SnZn$_2$O$_4$ (space group P4$_1$22), Mo at an interstitial site by hybrid DFT (HSE06) (remark: a lower state may be missing; the guest may have taken a host atom's site; less sure for a partly filled d or f shell; the host's gap may be too narrow; this method missed its lab check) → (3+/4+) defect level above the top of the valence band 1.80 eV, (3+/4+) defect level below the bottom of the conduction band 1.51 eV
gaseous CoCl2(OMe2), name: dichloro(dimethyl ether)cobalt by G0W0@ωB97X-D3(BJ)//ωB97X-D3(BJ) (remark: not checked against measurements) → binding energy of occupied level 25 counted down from the HOMO, degenerate levels counted once 15.6 eV, binding energy of occupied level 26 counted down from the HOMO, degenerate levels counted once 17.8 eV, binding energy of occupied level 27 counted down from the HOMO, degenerate levels counted once 17.9 eV, binding energy of occupied level 28 counted down from the HOMO, degenerate levels counted once 18.2 eV, binding energy of occupied level 29 counted down from the HOMO, degenerate levels counted once 22.8 eV, binding energy of occupied level 30 counted down from the HOMO, degenerate levels counted once 22.8 eV
t-ZrO$_2$:La (P42/nmc) with 6.25% La on the cation sublattice and 1.56% charge-compensating V_O on the O sublattice, ε$_{xx}$ = ε$_{yy}$ = -3% referred to the polar phase's (001) plane, this phase's own lowest-energy orientation, one SQS realization, Zr$_{30}$La$_2$O$_{63}$ by DFT (PBEsol) (remark: the same calculation in r2SCAN+rVV10 missed its lab check) → relative energy with respect to the ferroelectric Pca2_1 film -26.1 meV per formula unit
La-doped cubic SrTiO$_3$ (Pm-3m) with 6.25% of the Sr sites substituted (1.0×10²¹ cm⁻³), neutral dopants in a periodic supercell, undoped r2SCAN lattice parameters, without SOC by HSE06 on r2SCAN geometries (remark: not checked against measurements; forms that distort the whole host were lower) → electron Fermi energy (E$_F$ − E$_c$) with the donors replaced by host atoms and their electrons compensated by jellium 0.178 eV
monoclinic Ga$_2$O$_3$, complex formed by a substitutional S impurity at the O site and a substitutional Fe impurity at the Ga site, charge 0, spin 5/2, on the O site with 3 Ga at a mean 1.91 Å and the Ga site with 6 O at a mean 2.00 Å, about C1 symmetry, nucleus: O with 3 Ga at 1.86 to 2.10 Å and 1 Fe at 2.01 Å, 2.01 Å from the atom with the most spin by hybrid DFT (HSE06) → p-projected spin magnetization within the atom's PAW sphere 0.073 electrons
ordered Hf$_{0.5}$Zr$_{0.5}$O$_2$ (space group Pc), substitutional W impurity at the Hf site, polar orthorhombic phase, Hf and Zr in alternate (001) planes, charge +1, spin 1/2, about C1 symmetry, nucleus: Zr with 7 O at 2.03 to 2.28 Å, 3.49 Å from the atom with the most spin by DD-PBE0 on HSE06 geometries → local spin population from Voronoi analysis 0.003 electrons
third transition state in the aqueous cleavage of the Si-N bond of Si(NH2)F2-N(SiH3)2 (a cluster model of silicon nitride) by OH⁻ with N(CH3)4⁺, 3 further explicit waters, etchant at 1 mol/L, its parts already together, associative path; at this point: H transfer by B3LYP-D4/C-PCM → interatomic distance r(Si-N) for the bond to the departing group 2.007 Å, magnitude of the imaginary frequency ν‡ 750 1/cm
clean (111) surface of iridium, C atom (bonded to H and 2 C, and to Ir of the surface; one of 4 alike) of intact adsorbed CoCp2, areal coverage of 0.98 per square nanometer by RPBE ΔSCF on r2SCAN+rVV10 geometries (remark: its lab check passed, but had no case like this; partly dissociated, with a bond stretched by over 18%; may be in another magnetic state) → C 1s core-level binding energy (CLBE, Fermi-level reference, aligned to one measured peak) 283.71 eV
(Ga, Y)-codoped w-AlN with Ga on 16.7% and Y on 16.7% of cation sites, stress-free, single Al$_{32}$Ga$_8$Y$_8$N$_{48}$ special quasirandom structure, lowest-barrier path found without constraints for polarization reversal in 48 formula units by r2SCAN+rVV10 (remark: not checked against measurements) → ferroelectric switching barrier 71.0 meV per formula unit
MgO (space group Fm-3m), C on O's site, net spin 3 μB at charge +1 and 2 μB at charge 0 by hybrid DFT (HSE06) (remark: such energies were too low in their lab check) → classical (Franck-Condon) emission energy for radiative electron capture at charge +1 2.87 eV, E$_{opt}$ (vertical), electron photoionization to the conduction band from charge 0 5.25 eV, vertical photoluminescence energy for hole capture at charge 0 1.29 eV, vertical hole photoionization energy of the defect in charge state +1 3.67 eV
Zr at an Al site of the [001] Σ5 (310) symmetric tilt grain boundary in θ-CuAl$_2$, 0.91 nm² per solute atom by DFT (PBEsol) (remark: not checked against measurements) → Rice-Wang change in cleavage work per impurity atom (negative when embrittling), impurity left in place on cleavage 0.63 eV
RhSi (space group Pnma), Be at an interstitial site by optB86b-vdW on r2SCAN geometries (remark: not checked against measurements) → solution energy of Be relative to bulk Be 0.28 eV